PBEsol+D3(BJ) predicts that Ag8Ga2Sb (C2/m) (remark: doubtful: the k-mesh, or the interpolation on it, may be too coarse) has a DOS near E_F (about ±0.4 eV) of 0.302 states/eV per atom.
SCAN+rVV10 predicts that a sheet of Pd2GeO6 has an ionization energy of 8.31 eV.
PBEsol gives Pd3Ag (P63/mmc) an average volume per atom of 15.0 Å³/atom.
rev-vdW-DF2 predicts that Rh3Cu4 (I4/mmm) (remark: doubtful: it includes the strain energy of another functional's geometry) has a formation energy per atom of 0.07 eV/atom.
PBEsol gives TiRuPtAl (P4mm) an average volume per atom of 14.2 Å³/atom.
SCAN predicts that Cu2HgSiS4 (I-42m) has a calculated band gap of 0.65 eV.
OFR2 predicts that Mg incorporated on the Sb sublattice (Mg_Sb) in Sb2Se2Te (R-3m) (1 in every 14 substituted) (remark: doubtful: it includes the strain energy of another functional's geometry) has a substitution energy of -1.68 eV.
PET-MAD-S 1.6 (machine-learned potential) predicts that a neutral Ga antisite on the Zn site (Ga_Zn) (site 1 of 3) in Sr2Zn4Ga3Ge (C222) (30-atom simulation cell, with respect to the elemental phases) has a defect formation energy of -0.29 eV.
SevenNet-0 (machine-learned potential) predicts that RuSbP (Pmn21) has a minimum optical phonon frequency ω_min at the Γ point (imaginary modes negative) of 58.85 cm⁻¹.
PBEsol gives Al incorporated on the Ga sublattice (Al_Ga) in Hf2Mn3Ga (P63/mmc) (1 in every 6 substituted) a substitution energy of 0.11 eV.
r2SCAN+SOC predicts that Hg incorporated on the In sublattice (Hg_In) in Pt7In (Fm-3m) (1 in every 4 substituted) has a DOS near E_F (about ±0.4 eV) of 0.943 states/eV per atom.
HSE12s predicts that the (10-10) surface plane of BaGdO3 (R-3c) (film 5.3 angstroms in thickness) has a highest spin magnetic moment among all atomic sites of 6.805 μB.
HSE06+D3 predicts that ordered BiSbSe0.5Te2.5 (P2/m) has an average volume per atom of 32.4 Å³/atom.
PBEsol gives the (100) surface plane of Co2Ni8Zn (C2/m) (film 6.1 angstroms in thickness) a work function of 4.60 eV.
r2SCAN+D3(BJ) predicts that a sheet of Ca3Cu2O4Br2 (I4/mmm) (1 layer) has an energy of cleavage of 0.34 J/m^2.
HSE06 gives the (11-20) surface of CsLaTe2 (R-3m) (14.1 Å film) an ionization energy of 4.61 eV.